DFT results

PBEsol ΔSCF on r2SCAN geometries run on diamond cubic Si (Fd-3m), Ge–F complex (Ge_Si–F_i), charge +1, atom: Ge with 4 Si at 2.36 to 2.40 Å, part of the defect (remark: such values missed their lab check; one k-point can split like atoms by about 0.3 eV) finished: Ge 2p core-level shift with respect to Ge_Si in the 0 charge state = 0.33 eV